{"compound": "In5PtCo4", "space_group": "P4/mmm", "method": "r2SCAN meta-GGA", "sizes of spin moments (with spin-orbit coupling, Co) [μB]": 1.28}
{"compound": "Fe8Ta3Sc", "space_group": "R3m", "method": "r2SCAN meta-GGA", "sizes of spin moments (with spin-orbit coupling, Sc) [μB]": 0.45, "sizes of spin moments (with spin-orbit coupling, Fe) [μB]": 2.38, "net spin moment (with spin-orbit coupling) [μB per formula unit]": 15.25}
{"compound": "UHgTl2I6", "space_group": "P1", "method": "r2SCAN+U", "sizes of spin moments (with spin-orbit coupling, U) [μB]": 1.94, "net spin moment (with spin-orbit coupling) [μB per formula unit]": 1.92}
{"compound": "SrOs2F11", "space_group": "I4/mcm", "method": "r2SCAN meta-GGA", "sizes of spin moments (with spin-orbit coupling, Os) [μB]": 1.10, "net spin moment (with spin-orbit coupling) [μB per formula unit]": 4.79}
{"compound": "Ir2RhCo", "space_group": "I4/mmm", "method": "r2SCAN meta-GGA", "sizes of spin moments (with spin-orbit coupling, Co) [μB]": 2.10, "sizes of spin moments (with spin-orbit coupling, Ir) [μB]": 0.30, "net spin moment (with spin-orbit coupling) [μB per formula unit]": 2.64}
{"compound": "TaFe2Pt", "space_group": "I-4m2", "method": "r2SCAN meta-GGA", "sizes of spin moments (with spin-orbit coupling, Ta) [μB]": 0.46, "sizes of spin moments (with spin-orbit coupling, Fe) [μB]": 2.56, "net spin moment (with spin-orbit coupling) [μB per formula unit]": 4.23}
{"compound": "TiU2Rb3Te6", "space_group": "C2/m", "method": "r2SCAN+rVV10", "sizes of spin moments (with spin-orbit coupling, U) [μB]": 2.47, "sizes of spin moments (with spin-orbit coupling, Ti) [μB]": 1.39, "net spin moment (with spin-orbit coupling) [μB per formula unit]": 6.79}
{"compound": "RuFeTa2", "space_group": "Fm-3m", "method": "r2SCAN meta-GGA", "sizes of spin moments (with spin-orbit coupling, Fe) [μB]": 2.01, "sizes of spin moments (with spin-orbit coupling, Ru) [μB]": 0.16, "net spin moment (with spin-orbit coupling) [μB per formula unit]": 1.70}
{"compound": "ULaSr2O6", "space_group": "P2_1/c", "method": "r2SCAN+U", "sizes of spin moments (with spin-orbit coupling, U) [μB]": 0.84, "net spin moment (with spin-orbit coupling) [μB per formula unit]": 0.95}
{"compound": "MnTlKCl4", "space_group": "P2_1/m", "method": "r2SCAN+U+rVV10", "sizes of spin moments (with spin-orbit coupling, Mn) [μB]": 4.29}
{"compound": "VSnCs2Br6", "space_group": "Fm-3m", "method": "r2SCAN+U+rVV10", "sizes of spin moments (with spin-orbit coupling, V) [μB]": 2.59}
{"compound": "SnIn4Co2Hf4", "space_group": "P2/m", "method": "r2SCAN meta-GGA", "sizes of spin moments (with spin-orbit coupling, Co) [μB]": 1.03}